- H-terminated Si(111) (one H per surface Si atom), etch step (*Si)SiHCl2 + H2O(g) → *SiH + SiHCl2(OH)(g) (H2O breaking the last Si-Si back bond), computational cell spanning 1.15 nm² in the surface plane: r2SCAN+rVV10 Si-O distance at the transition state (a bond that the reaction forms) 1.78 Å, Si-H distance at the transition state (a bond that the reaction forms) 2.06 Å, oxygen–hydrogen separation in the transition state for the bond that breaks 1.06 Å, TS bond distance of the Si–Si bond cleaved in the reaction 2.98 Å, TS imag. freq. (lower limit) 384 cm⁻¹
- OH-covered amorphous SiO2 (4.1 nm⁻²), etch step (*O)3SiF + H2O(g) → (*O)2SiF(OH) + *OH (H2O breaking the Si-O back bond), one Si at the site coordinated before the step to F at 1.58 Å and O at 1.60, 1.61 and 1.64 Å, 1.45 nm² simulation cell: r2SCAN+rVV10 (remark: one patch of a glass that a learned potential made; one site of one small amorphous model; the reference surface relaxed to a lower form; the surface is metastable, as it has a lower form) r(Si-O) at the TS, bond formed 1.74 Å, r(O-H) at the TS, bond formed 1.85 Å, oxygen-hydrogen distance in the transition-state geometry, for the bond that breaks 0.98 Å, silicon-oxygen distance in the transition-state geometry, for the bond that breaks 2.22 Å, lower-bound estimate of the imaginary harmonic frequency at the transition state 187 cm⁻¹
- H-terminated Si0.5Ge0.5(100)-(2×1) with one H per dimer atom, etch step (*Si)Si(OH)3 + H2O(g) → *SiH + Si(OH)4(g) (H2O breaking the last Si-Si back bond; once the site has reacted with 2 H2O), Si–O = 1.63/1.64/1.65 Å and Si–Si = 2.36 Å at the reacting Si before scission of its 2.36 Å bond, 1.22 nm² supercell: r2SCAN+rVV10 (remark: one random arrangement of the alloy) Si-O distance at the transition state (a bond that the reaction forms) 1.83 Å, Si-H distance at the transition state (a bond that the reaction forms) 3.07 Å, oxygen–hydrogen separation in the transition state for the bond that breaks 1.01 Å, TS bond distance of the Si–Si bond cleaved in the reaction 3.21 Å
- clean MgO(100), reaction SiMe3(NMe2) → SiMe3* + NMe2* (dissociative adsorption), cell cross-section 1.41 nm² parallel to the surface: r2SCAN+rVV10 (remark: the saddle covers only part of the step) transition-state interatomic distance of the Si–O bond made in the reaction 1.90 Å, transition-state interatomic distance of the N–Mg bond made in the reaction 2.13 Å, transition-state interatomic distance of the Si–N bond broken in the reaction 1.96 Å, lower-bound estimate of the transition structure's imaginary frequency 56 cm⁻¹
- amorphous Si3N4 with 4.3 F and 4.3 NH per nm², etch step (*N)2SiF2 + H2O(g) → (*N)SiF2(OH) + *NH (H2O breaking the Si-N back bond; once the site has reacted with 1 HF), initial first coordination shell of one Si: F at 1.58, 1.58 Å and N at 1.73, 1.74 Å, in-plane cell area 1.16 nm²: r2SCAN+rVV10 (remark: one patch of a glass that a learned potential made; one site of one small amorphous model; the surface is metastable, as it has a lower form) r(Si-O) at the TS, bond formed 1.88 Å, r(N-H) at the TS, bond formed 1.26 Å, oxygen-hydrogen distance in the transition-state geometry, for the bond that breaks 1.25 Å, silicon-nitrogen distance in the transition-state geometry, for the bond that breaks 1.91 Å, lower-bound estimate of the imaginary harmonic frequency at the transition state 1085 cm⁻¹
- amorphous Al2O3 with 7.2×10¹⁴ OH/cm², reaction SiHCl3 → SiHCl2* + Cl*, cell footprint 1.11 nm²: r2SCAN+rVV10 (remark: one patch of a glass that a learned potential made; other bonds change too; the slab has a lower form) d_TS(Si–O) of the bond formed in the reaction 1.68 Å, d_TS(Cl–Al) of the bond formed in the reaction 3.04 Å, Si–Cl separation at the saddle point for the bond that breaks 2.71 Å, minimum possible magnitude of the transition state's imaginary frequency 78 cm⁻¹